Simulation summary

Compound & Space group & Case & Method & Ionization potential (IP) [eV] \\
\hline
MgZn2SSe2 & Imm2 & (100) surface, 9.9 Å film & HSE12 & 6.67 \\